Within r²SCAN+SOC, Sc_{Nb} (site 3 of 3) in tetragonal Nb5Si3 (niobium silicide) in I4/mcm, no. 140 (5% Sc) is found to have a D(E) averaged from about 0.4 eV below to about 0.4 eV above EF of 0.350 states/eV per atom.
trigonal Ba6NiCu intermetallic in P-31c, no. 163 was studied in PBEsol, where its D(E) averaged from about 0.4 eV below to about 0.4 eV above EF equals 0.954 states/eV per atom, its GH equals 8.10 GPa, its VRH Young's modulus equals 20.11 GPa, its elastic constant C11 equals 23.76 GPa, its elastic constant C12 equals 7.66 GPa and its elastic constant C13 equals 6.59 GPa.
ZrTi3Zn8 in P3m1 was studied in r2SCAN, where its D(E) averaged from about 0.4 eV below to about 0.4 eV above EF equals 0.438 states/eV per atom, its spin polarization near the Fermi level equals -7.15 % and its maximum local spin moment equals 1.436 Bohr magnetons.
Neutral V_{Ti} in orthorhombic TiIrGe (titanium iridium germanide) in Pnma, no. 62 (24-atom cell) was studied in r2SCAN, where its D(E) averaged from about 0.4 eV below to about 0.4 eV above EF equals 0.541 states/eV per atom.
Within vdW-DF, La3Zn2Ga in P4/mmm is found to have a D(E) averaged from about 0.4 eV below to about 0.4 eV above EF of 0.913 states/eV per atom.
Neutral C_{Si} (site 2 of 2) in trigonal TiMoSi2C4 in P3m1, no. 156 (32-atom cell) was studied in LDA, where its D(E) averaged from about 0.4 eV below to about 0.4 eV above EF equals 0.377 states/eV per atom.
Neutral C_{i} in rhombohedral Hf2RuAl3 intermetallic in R-3m, no. 166 (24-atom cell) was studied in PBEsol, where its D(E) averaged from about 0.4 eV below to about 0.4 eV above EF equals 0.666 states/eV per atom.
trigonal BaAlAsPO8 in P3m1, no. 156 was studied in HSE06, where its D(E) averaged from about 0.4 eV below to about 0.4 eV above EF equals 0.454 states/eV per atom.
Neutral V_{Ag} (site 2 of 5) in trigonal Ag5In3 intermetallic in P3m1, no. 156 (32-atom cell) was studied in HSE06, where its D(E) averaged from about 0.4 eV below to about 0.4 eV above EF equals 0.296 states/eV per atom.
cubic V6GeAs in Pm-3, no. 200 was studied in HSE06, where its D(E) averaged from about 0.4 eV below to about 0.4 eV above EF equals 0.631 states/eV per atom.
tetragonal Zr8Zn7Cu intermetallic in I4/mmm, no. 139 (close pair) was studied in r²SCAN+SOC, where its D(E) averaged from about 0.4 eV below to about 0.4 eV above EF equals 0.627 states/eV per atom.
Within PBEsol, orthorhombic Zr2Fe8SiGe3 in Amm2, no. 38 is found to have a D(E) averaged from about 0.4 eV below to about 0.4 eV above EF of 0.928 states/eV per atom, a spin polarization near the Fermi level of -0.45 %, a GH of 95.40 GPa, a VRH Young's modulus of 247.6 GPa, a maximum zone-centre vibrational frequency of the computational cell of 441.5 cm-1 and a maximum local spin moment of 1.038 Bohr magnetons.
Within HSE06, neutral Mg_{In} in orthorhombic SrMg5In2 intermetallic in Immm, no. 71 (24-atom cell) is found to have a D(E) averaged from about 0.4 eV below to about 0.4 eV above EF of 0.345 states/eV per atom.
Within PBEsol, tetragonal LaRhSiN in P4/nmm, no. 129 is found to have a D(E) averaged from about 0.4 eV below to about 0.4 eV above EF of 0.363 states/eV per atom.
Neutral Mg_{Pt} (site 1 of 4) in tetragonal Mg2ZrPt9 intermetallic in P4/mmm, no. 123 (24-atom cell) was studied in r²SCAN+SOC, where its D(E) averaged from about 0.4 eV below to about 0.4 eV above EF equals 0.583 states/eV per atom.
Within rMS-RPBEl, a neutral Au-on-Ca antisite (next to 4 Au, 8 Ca and 1 Sr) in SrCa2Au in P4mm (32-atom cell) is found to have a D(E) averaged from about 0.4 eV below to about 0.4 eV above EF of 0.823 states/eV per atom.